First-principles data

With r2SCAN meta-GGA, we obtain for ScZrNi2Al4 (Amm2) a d_NN(Ni–Al) of 2.40 Å, a d_NN(Sc–Ni) of 2.62 Å and a d_NN(Zr–Ni) of 2.62 Å.
With r2SCAN meta-GGA, we obtain for tetragonal RbGdF4 (No. 123) a d_NN(Gd–F) of 2.34 Å and a d_NN(Rb–F) of 2.80 Å.
With r²SCAN+rVV10, we obtain for monoclinic Ba5Bi2 (No. 15) a d_NN(Ba–Bi) of 3.54 Å.
Calculations on tetragonal V2Ir3Zn (No. 123) with r2SCAN meta-GGA yield a d_NN(V–Ir) of 2.57 Å and a d_NN(Ir–Zn) of 2.67 Å.
Calculations on cubic Pd3AgSe (No. 205) with r2SCAN meta-GGA yield a d_NN(Pd–Se) of 2.44 Å and a smallest silver–silver separation d_min of 2.84 Å.
Calculations on NiIr3 (R-3m) with r2SCAN meta-GGA yield a d_NN(Ni–Ir) of 2.58 Å and a smallest iridium–iridium separation d_min of 2.69 Å.
With r2SCAN meta-GGA, we obtain for Ba3Ga3Si2 (Cmcm) a smallest gallium–gallium separation d_min of 2.44 Å, a d_NN(Ga–Si) of 2.51 Å, a d_NN(Ba–Ga) of 3.36 Å and a d_NN(Ba–Si) of 3.37 Å.
With r2SCAN meta-GGA, we obtain for Ca2YZn2 (P4/mbm) a smallest zinc–zinc separation d_min of 2.47 Å, a d_NN(Y–Zn) of 2.98 Å and a d_NN(Ca–Zn) of 3.30 Å.
With r2SCAN meta-GGA, we obtain for cubic Sc3Ni6Ga2 (No. 229) a d_NN(Ni–Ga) of 2.41 Å and a d_NN(Sc–Ni) of 2.62 Å.
With r2SCAN meta-GGA, we obtain for tetragonal HfZn2Ga (No. 123) a d_NN(Hf–Ga) of 2.80 Å and a smallest zinc–zinc separation d_min of 2.80 Å.
Calculations on monoclinic Na2HfTe2S (No. 12) with r²SCAN+rVV10 yield a d_NN(Hf–S) of 2.53 Å, a d_NN(Hf–Te) of 2.89 Å, a d_NN(Na–S) of 2.97 Å and a d_NN(Na–Te) of 3.06 Å.
With r²SCAN+rVV10, we obtain for BiHgTeI (P3m1) a d_NN(Bi–Te) of 3.03 Å, a d_NN(Bi–I) of 3.27 Å and a d_NN(Hg–I) of 3.60 Å.